Simulation summary

| Crystal | Space group | Case | Method | Remark | Magnetization M [Bohr magnetons per atom] | experimental value |
|---|---|---|---|---|---|---|
| Sr$_3$Fe$_3$Si$_2$SbO$_{14}$ | P321, #150 | parallel magnetic moments | LDA+U | - | 0.65 | - |
| Ni$_4$Au$_5$ | I4/mmm, #139 | - | DFT (r2SCAN) | - | 0.22 | - |
| UPt$_4$B | P6/mmm, #191 | - | HSEsol | - | 0.35 | - |
| Ho$_2$CN$_2$O$_2$ | P$\bar{3}$m1, #164 | - | DFT (r2SCAN) | - | 1.14 | - |
| NpB$_{12}$ (neptunium dodecaboride) | Fm$\bar{3}$m, #225 | - | DFT-PBEsol | doubtful | 0.24 | - |
| CuMnPO$_5$ | P$\bar{1}$, #2 | - | HLE16 | - | 0.12 | - |
| Fe6CN2 | P-31m | at 10 GPa | DFT-PBEsol | - | 0.85 | - |
| GdCuSi | P6$_3$/mmc, #194 | biaxially strained by -1.5% in the (10$\bar{1}$0) plane | DFT (r2SCAN) | - | 2.36 | unstrained GdCuSi (AlB2 type, P6/mmm): saturation moment per atom = 2.3 μB |
| cupric molybdate-III | - | - | mBEEF | - | 0.17 | - |
| Pt3Ni | P4/mmm | -0.8% uniaxial strain along [001] | WC | - | 0.32 | - |
| FeBi$_2$PbO$_6$ | R3, #146 | R3 configuration, 42% heteroatomic pairs | optPBE-vdW | - | 0.40 | - |
| Fe$_{14}$CoPt | I4/mmm, #139 | - | SCAN+rVV10 | - | 2.43 | - |
| UCo$_6$Ge$_6$ | P6/mmm, #191 | - | DFT-PBEsol | doubtful | 0.17 | - |
| Co3Cu3Al2 | Amm2 | +1.5% biaxial strain in the (001) plane | WC | - | 0.29 | - |
| Mg$_2$Fe$_{10}$As$_3$P | C2, #5 | - | DFT-PBEsol | - | 1.02 | - |
| MoCu3S4 | P-43m | on the lattice of MoCu3Se4 | DFT (LDA) | - | 0.04 | - |
| PaAsSe | P4/nmm | - | AM05 | doubtful | 0.01 | - |
| TiCuAgF$_8$ | P3m1, #156 | at p = 12 GPa | BEEF-vdW | doubtful | 0.01 | - |
| Re$_3$VS$_6$Se$_2$ | P3m1, #156 | - | rVV10 | - | 0.14 | - |
| hexagonal gadolinium sesquioxide | P$\bar{3}$m1, #164 | sheared by +5.4% between the [11$\bar{2}$0] and [1$\bar{1}$00] axes | PBEsol+SOC | - | 2.78 | - |
| AuNi5 | C2/m | at 16 GPa | TM | - | 0.49 | - |
| RbNiF$_6$ | R$\bar{3}$m, #166 | - | DFT (r2SCAN) | - | 0.12 | - |
| MoCo3 | P-6m2 | - | MVS | - | 1.20 | - |
| Ba$_2$FePbO$_6$ | Fm$\bar{3}$m, #225 | at p = 12 GPa | LDA+U+SOC | not the ground state | 0.40 | - |
| TiCo$_8$ | I4/mmm, #139 | uniaxial [001] strain of -2.4% | DFT-PBEsol | - | 1.15 | - |
| bcc elemental iron | - | uniaxial [111] strain of -2.4% | WC | - | 2.05 | unstrained Fe (Im-3m): saturation moment per atom = 2.22 μB (ground state) |
| CoFCl | P2$_1$/m, #11 | spin spiral with a rotation angle of 90° | hybrid DFT (HSE06) | - | 0.00 | - |
| FeInO$_4$ | P2$_1$/c, #14 | - | hybrid DFT (HSE06) | - | 0.50 | - |
| TiMnIrRu | P4/nmm, #129 | - | hybrid DFT (HSE06) | - | 1.07 | - |
| L21 MnFe$_2$Si | - | biaxially strained by +3% in the (001) plane | DFT (r2SCAN) | doubtful: the run may have ended in a false, metastable or unconverged electronic or spin state | 1.41 | unstrained MnFe2Si (L2_1, Fm-3m): saturation moment per atom = 0.583 μB |
| MoMn$_3$Pd$_{12}$ | P4/mmm, #123 | at p = 6 GPa | DFT-PBEsol | - | 0.84 | - |
| CMn2 | P-3m1, no. 164 | - | r2SCAN+rVV10 | - | 1.68 | - |